Computed values

With DFT-HSE06, we obtain for the point defect Ni_i in hafnium oxide (Pca21, No. 29) (remark: a lower state may be missing; less sure for a partly filled d or f shell; the host's gap may be too narrow; this method missed its lab check) a trap level E_t − E_v (0/-2) of 5.05 eV and a trap depth E_c − E_t (0/-2) of 1.02 eV. With LAK on r²SCAN geometries, we obtain for an O atom (bonded to 1 In and 2 Ga at 1.81 to 2.14 Å) in a-InGaZnO4 at a low density of 5.53 g/cm³ (undefected host, quenched structure no. 1) (remark: such values missed their lab check; a learned potential made the glass) a C_Q(¹⁷O) of 4.21 MHz. Calculations on one Nb atom on free-standing graphene with a divacancy whose 4 rim atoms are each terminated by one H with rev-vdW-DF2 on r²SCAN+rVV10 geometries (remark: the same calculation in r2SCAN+rVV10 missed its lab check; a lower state that displaces an atom of the sheet isn't counted) yield an adsorption energy at the most stable site, relative to the isolated atom (positive = bound) of 3.44 eV and an energy change from an adatom on the pristine sheet to the most stable site of -1.97 eV. Calculations on the reaction H2* + Br* → HBr* + H* on N/Ti-terminated TiN(100) with rev-vdW-DF2 (remark: this method missed its lab check; freeing the products takes more than this barrier; a reactant or product has no intact minimum) yield an E_act vs. separately adsorbed reactants of 1.87 eV. With rev-vdW-DF2//r²SCAN+rVV10, we obtain for the reaction 1/2 N2(g) → N(surface) on N/Ge(100), coverage 12.5 N nm⁻², adsorbed on the clean p(2×2) buckled-dimer reconstruction (A = 1.28 nm² per surface cell) (remark: r2SCAN+rVV10 missed its lab check on metals; a rebuilt layer, which a real surface needn't reach) a mean energy of reaction for building up this coverage from zero of 0.11 eV and a mean reaction energy between 9.4 nm⁻² and this coverage of -0.07 eV. With rev-vdW-DF2 on r²SCAN+rVV10 geometries, we obtain for one He atom in amorphous Ta2O5 (at one cell's lowest site, centred 2.79 Å from the nearest atom of the undisturbed glass, closest contact He to O 2.80 Å) (remark: not checked against measurements; a learned potential made the glass) a solution energy (relative to the free gas, negative if bound) of -0.02 eV. Calculations on the N_As-v_As complex in zinc-blende gallium arsenide (F-43m, No. 216) (q = 0, S = 1/2, approximately C1 symmetry) with PBEsol on HSE06 geometries (remark: this charge is never the stable one) yield a total arsenic spin population of 0.33 electrons, a total gallium spin population of 0.59 electrons and a total nitrogen spin population of 0.07 electrons. With HSE06 on r²SCAN geometries, we obtain for an In atom (bonded to 6 O; 3.06 Å from the defect) at interstitial H (charge +1; as a hydroxyl; nearest metals Zn at 2.4 Å, Ga at 2.5 Å, In at 2.6 Å, In at 2.7 Å and In at 2.7 Å) in amorphous 2:1:1 indium-gallium-zinc oxide (remark: such values missed their lab check, which had only other elements; a learned potential made the glass; the sign means little, as η is near 1) a ¹¹⁵In quadrupolar coupling constant C_Q of 187 MHz.